DFT results

| Compound | Symmetry | Case | Theory | Calculated maximum bandgap in the neighbourhood of the Fermi energy [eV] | Calculated gap between the highest occupied and lowest unoccupied levels [eV] |
|---|---|---|---|---|---|
| K2SiP2 | Ibam | - | PBEsol | 1.148 | 1.148 |
| trigonal Hg<sub>3</sub>Zn<sub>3</sub>S<sub>2</sub>Se<sub>4</sub> | P3m1 | - | mBEEF | 0.232 | 0.232 |
| rhombohedral Cd<sub>2</sub>SSe | R3m | V<sub>Se</sub><sup>0</sup> (site 1 of 4), 48-atom supercell | HSE06 | 1.668 | 1.668 |
| Hf3Ti2S4Se6 | - | sheet | r²SCAN | 0.432 | 0.432 |